DFT results

| Crystal | System | Functional | Remark | Quadrupole coupling C_Q of ⁶⁷Zn [MHz] |
|---|---|---|---|---|
| amorphous InGaZnO4 (cooled at 3 K/ps) | Zn atom (bonded to 4 O; 3.69 Å from the defect) at an O vacancy (charge +2; the missing O was bonded to 2 In, 1 Ga and 1 Zn; nearest metals In at 2.4 Å, In at 2.5 Å, Zn at 2.5 Å, Ga at 2.9 Å and Ga at 3.4 Å) | LAK on r2SCAN geometries | such values missed their lab check; a learned potential made the glass; the sign means little, as η is near 1 | 34.5 |